First-principles data

## hydroxylated α-cristobalite SiO2(101) (single silanols, 4.9 OH/nm²), reaction O-AlMe2* + Me2NNH2 → O-AlMe(NHNMe2)* + CH4 (co-reactant's ligand exchange; following O-H* + AlMe3 → O-AlMe2* + CH4; the grafted Al is bonded to one O and one OH of the surface), 1.63 nm² cell
r2SCAN+rVV10 results
remark: this method missed its lab check on barriers
E_a (from the adsorbed state): 0.77 eV
energy of the transition state with respect to the infinitely separated reactants: -0.43 eV
activation barrier for the reverse reaction, starting from the adsorbed products: 0.57 eV